PBE+D3(BJ) run on hexagonal ordered GaTe₀.₅Se₀.₅ in #187, at 1 GPa finished: relative volume change = -3.199 %